crystal	symmetry	case	method	result	experimental value
ordered Ge1.5Si1.5N4	P-6	point defect C_N (next to 1 Ge and 2 Si), 6.25% C	GGA-PBEsol	cell length a 7.876 angstrom; length of lattice vector c 3.015 angstrom; mean distance between the dopant and its 3 nearest neighbours 1.847 angstrom; volume change per atom 1.318 %	-
Bi5 Sb1 Se3 Te3	P3m1	point defect Co_Bi (site 1 of 5), 6.67% Co	r2SCAN+rVV10	cell length a 4.262 angstrom; length of lattice vector c 23.81 angstrom; mean distance between the dopant and its 6 nearest neighbours 2.583 angstrom; volume change per atom -2.487 %	-
lonsdaleite-type elemental tin	-	-	GGA-PBE	cell length a 4.688 angstrom; length of lattice vector c 7.703 angstrom; mass per unit volume 5.378 g/cc; average nearest-neighbor distance 2.873 angstrom; d_min (non-H atoms only) 2.873 angstrom	Sn (white tin, I41/amd): density = 7.3 g/cm³ (293 K)
Al12 Mo1	Im-3	-	GGA-PBEsol	cell length a 7.536 angstrom	a = 7.573 Å (body-centred cubic)